First-principles data

## α-cristobalite SiO2(101) with a single-silanol surface concentration of 4.9 × 10¹⁴ cm⁻², reaction O-B(OEt)2* + H2O → O-B(OH)(OEt)* + EtOH (co-reactant's ligand exchange; following O-H* + B(OEt)3 → O-B(OEt)2* + EtOH; the grafted B is bonded to one O of the surface), calculated in a cell of 1.63 square nanometers
r2SCAN+rVV10 results
imaginary wavenumber of the transition state (lower limit): 702 cm-1

## NH2/NH-terminated β-Si3N4(0001) (6.0 and 6.0 nm⁻², respectively), reaction Ga-N-H* + BCl3 → Ga-N-BCl2* + HCl (next cycle's ligand exchange; following N-H* + GaMe3 → N-GaMe2* + CH4 and then N-GaMe2* + NH3 → N-GaMe(NH2)* + CH4 and then N-GaMe(NH2)* + NH3 → N-Ga(NH2)2* + CH4; the grafted Ga is bonded to one N and one NH2 of the surface), calculated in a cell of 1.50 square nanometers
r2SCAN+rVV10 results
remark: so low a frequency is only rough
imaginary wavenumber of the transition state (lower limit): 154 cm-1

## H-terminated Ge(111) (one H per surface Ge atom), etch step (*Ge)2GeF2 + HF(g) + H2O(g) → (*Ge)GeF3 + *GeH + H2O(g) (HF breaking the Ge-Ge back bond, with H2O as the proton's relay; once the site has reacted with 1 HF), computational cell spanning 1.25 nm² in the surface plane
r2SCAN+rVV10 results
lower bound for the imaginary wavenumber at the transition state: 998 cm-1

## clean (-111) face of m-ZrO2, reaction InMe3 → InMe2* + Me* (dissociative adsorption), calculated in a cell of 1.33 square nanometers
r2SCAN+rVV10 results
remark: the saddle may be that of another motion; so low a frequency is only rough
imaginary wavenumber of the transition state (lower limit): 40 cm-1